First-principles data

We ran TASK on hexagonal TiRuP in #189 (remark: not checked against measurements; the lattice has imaginary phonons at 295 K in one or more functionals) and found that its ballistic conductance per area (across the (0001) plane) is 0.721 ×10¹⁵ S/m², its ballistic conductance per area (across the (10-10) plane) is 0.318 ×10¹⁵ S/m², its ballistic conductance per area (across the (11-20) plane) is 0.316 ×10¹⁵ S/m², its ballistic conductance per area (across the (10-11) plane) is 0.637 ×10¹⁵ S/m² and its ballistic conductance per area (mean over all planes) is 0.490 ×10¹⁵ S/m².
When Pt3Ge2 in Cmcm is calculated with GGA-PBEsol (remark: not checked against measurements; the lattice has imaginary phonons at 295 K in one or more functionals), the ballistic conductance per area (across the (111) plane) is 0.687 ×10¹⁵ S/m² and the ballistic conductance per area (mean over all planes) is 0.578 ×10¹⁵ S/m².
When orthorhombic MoCo2B4 in #71 is calculated with TASK (remark: not checked against measurements), the ballistic conductance per area (across the (001) plane) is 0.396 ×10¹⁵ S/m², the ballistic conductance per area (across the (100) plane) is 0.517 ×10¹⁵ S/m², the ballistic conductance per area (across the (010) plane) is 0.592 ×10¹⁵ S/m², the ballistic conductance per area (across the (110) plane) is 0.576 ×10¹⁵ S/m², the ballistic conductance per area (across the (101) plane) is 0.514 ×10¹⁵ S/m² and the ballistic conductance per area (across the (011) plane) is 0.582 ×10¹⁵ S/m².
We ran GGA-PBEsol on orthorhombic LiIr3 in #44 (remark: not checked against measurements) and found that its ballistic conductance per area (across the (001) plane) is 0.841 ×10¹⁵ S/m², its ballistic conductance per area (across the (100) plane) is 1.18 ×10¹⁵ S/m², its ballistic conductance per area (across the (010) plane) is 0.724 ×10¹⁵ S/m², its ballistic conductance per area (across the (110) plane) is 1.16 ×10¹⁵ S/m², its ballistic conductance per area (across the (101) plane) is 1.11 ×10¹⁵ S/m² and its ballistic conductance per area (across the (011) plane) is 0.849 ×10¹⁵ S/m².
We ran RPBE on orthorhombic TaIr in #51 (remark: not checked against measurements; the lattice has imaginary phonons at 295 K in one or more functionals) and found that its ballistic conductance per area (across the (001) plane) is 0.708 ×10¹⁵ S/m², its ballistic conductance per area (across the (100) plane) is 0.635 ×10¹⁵ S/m², its ballistic conductance per area (across the (010) plane) is 0.932 ×10¹⁵ S/m², its ballistic conductance per area (across the (110) plane) is 0.935 ×10¹⁵ S/m², its ballistic conductance per area (across the (101) plane) is 0.711 ×10¹⁵ S/m² and its ballistic conductance per area (across the (011) plane) is 0.939 ×10¹⁵ S/m².